4H-SiC, As(Si)-S(C) pair, lowest formation energy configuration for each q
functional: HSE06
remark: the pair may not be bound; not checked against measurements
V_rel (q = +3, EF = VBM): 11.7 Å^3
relaxation volume at charge +3, Fermi level at the bottom of the conduction band: 12.8 Å^3
biaxial strain coefficient of the formation energy ((001) plane, tensile strain positive) in charge state +3, Fermi energy at the valence-band maximum: -415 meV/%
strain derivative of the defect formation energy for uniaxial stress along [100] (tensile strain positive), charge state +3, EF at the VBM, minimum over defect orientations: -166 meV/%
upper limit over orientations of the formation energy vs. tensile strain slope, uniaxial stress along [100], charge +3, Fermi energy at the valence band edge: -163 meV/%

monoclinic HfO2 (P21/c), Lu on Hf's site next to S on O's site, in its lowest form at each charge
functional: r2SCAN
remark: not checked against measurements
V_rel (q = +1, EF = VBM): 15.4 Å^3
relaxation volume at charge +1, Fermi level at the bottom of the conduction band: 16.3 Å^3
biaxial strain coefficient of the formation energy ((001) plane, tensile strain positive) in charge state +1, Fermi energy at the valence-band maximum: -261 meV/%
dE_f/dε (uniaxial stress ∥ [100], tensile ε > 0, q = +1, EF = E_VBM): -159 meV/%

β-Ga₂O₃, S(O)-V(O) pair, in the most stable geometry along its diffusion pathway
functional: DD-r²SCAN
remark: a rival form or path lies close; not checked against measurements
V_rel (q = 0): 6.8 Å^3